DFT results

We ran PBE+D3 on a (11-20)-oriented InAlZnO4 surface (R3m) (8.2 Å thick layer) and found that its calculated bandgap is 1.64 eV.

We ran LDA on Al_Ge in SnGeO4 (Cmmm) (1 in every 4 substituted) (remark: doubtful) and found that its net spin magnetisation per cell is 0.073 Bohr magnetons and its largest single-site spin moment (m_max) is 0.010 Bohr magnetons.

We ran r2SCAN on the (001) surface of Mo2CoS4 (C2/m) (5.4 Å film) (remark: doubtful: it includes the strain energy of another functional's geometry) and found that its γ_surf is 1.83 J/m2.

When MoFeP (Pnma) is calculated with PBEsol, the atomic volume is 11.8 Å^3/atom.